First-principles data

ScBiSeTe2, neutral vacancy on the Bi sublattice (V_Bi) in a sheet, 20-atom cell
functional: PBE
remark: doubtful
work function: 5.28 eV

Ta2HfO6 (I4/mmm, #139)
functional: MACE-MPA-0 (machine-learned potential)
volume: 10.6 Å³/atom